| formula | symmetry | method | result |
|---|---|---|---|
| AgLiRb$_{2}$TeS | P2/m, #10 | HSE06+D3 | theoretical least direct gap 2.58 eV; theoretical band gap with spin-orbit coupling 2.38 eV; density 4.65 g/cm³; energy above competing phases 69 meV/atom |
| NaMg2GaTe4 | Pnma | DFT-HSE06 | theoretical least direct gap 2.50 eV; theoretical band gap with spin-orbit coupling 2.10 eV |
| AgCSO$_{3}$F$_{3}$ | R$\bar{3}$, #148 | DFT-HSE06 | theoretical least direct gap 5.45 eV |
| FeSi$_{15}$H$_{14}$ | P1, #1 | DFT-HSE06 | theoretical least direct gap 2.05 eV |